First-principles data

Within LDA, Ga$_{In}$ in InAgMg$_2$Se$_4$ (I$\bar{4}$2m, No. 121) (sublattice concentration 1/5) (remark: doubtful: it includes the strain energy of another functional's geometry) is found to have a ΔE$_{sub}$ of -0.14 eV. Cr$_{V}$ in spinel VMg$_2$O$_4$ (sublattice concentration 1/4) was studied in LDA (remark: doubtful: it includes the strain energy of another functional's geometry), where its ΔE$_{sub}$ equals 1.88 eV. Cd substituting for Pd in MnP-type PdSi (Pnma) (1 in 16) was studied in HSE06 (remark: doubtful: it includes the strain energy of another functional's geometry), where its ΔE$_{sub}$ equals 3.13 eV. Ag$_{Ir}$ (11-fold site) in Ir$_3$Hf$_2$Sc$_2$ (R$\bar{3}$m, No. 166) (sublattice concentration 1/21) was studied in r²SCAN, where its ΔE$_{sub}$ equals 2.75 eV. Sb$_{Si}$ (site 2 of 2) in TiW$_2$Si$_2$C$_5$ (P3m1, No. 156) (sublattice concentration 1/8) was studied in PBEsol, where its ΔE$_{sub}$ equals 2.57 eV. Sb$_{Ni}$ (site 1 of 2) in Ni$_3$GeS$_4$ (I$\bar{4}$2m, No. 121) (sublattice concentration 1/12) was studied in rev-vdW-DF2 (remark: doubtful: it includes the strain energy of another functional's geometry), where its ΔE$_{sub}$ equals 1.88 eV. Ni substituting for Pt (site 1 of 5) in VPt14Zn (P4/mmm) (1 in 28) was studied in r²SCAN, where its ΔE$_{sub}$ equals -0.38 eV. Within r²SCAN, Ir substituting for Si in CdI2-type SiS2 (P-3m1) (1 in 9) (remark: doubtful: it includes the strain energy of another functional's geometry) is found to have a ΔE$_{sub}$ of 0.45 eV. Zn$_{Cu}$ in Al$_6$Cu$_2$Ru (P$\bar{3}$m1, No. 164) (sublattice concentration 1/8) was studied in r²SCAN, where its ΔE$_{sub}$ equals 0.31 eV. Ag$_{V}$ in L10 RhV (sublattice concentration 1/16) was studied in r2SCAN+SOC, where its ΔE$_{sub}$ equals 1.49 eV. Within PET-OMat-S (machine-learned potential), Zr$_{Hf}$ in ZnHf$_2$ (I4/mmm, No. 139) (sublattice concentration 1/18) is found to have a ΔE$_{sub}$ of -0.01 eV. Within r2SCAN+rVV10, Zr$_{Hf}$ in tetragonal strontium hafnium oxide (sublattice concentration 1/8) is found to have a ΔE$_{sub}$ of 0.31 eV. Pt$_{Hf}$ in rock-salt hafnium mononitride (Fm$\bar{3}$m, No. 225) (sublattice concentration 1/16) was studied in optB86b-vdW (remark: doubtful: it includes the strain energy of another functional's geometry), where its ΔE$_{sub}$ equals 5.34 eV. As$_{Sb}$ in ordered Ga$_{0.5}$Al$_{0.5}$Sb (C222, No. 21) (sublattice concentration 1/16) was studied in LDA (remark: doubtful: it includes the strain energy of another functional's geometry), where its ΔE$_{sub}$ equals -0.13 eV. Te$_{Sb}$ (site 2 of 2) in ordered GaAs$_{0.75}$Sb$_{0.25}$ (Cm, No. 8) (sublattice concentration 1/6) was studied in LDA (remark: doubtful: it includes the strain energy of another functional's geometry), where its ΔE$_{sub}$ equals 0.21 eV. Within PBEsol, a vanadium-on-Ti substitution in TiCuAg$_2$S$_4$ (I$\bar{4}$2m, No. 121) (sublattice concentration 1/4) is found to have a ΔE$_{sub}$ of 0.77 eV.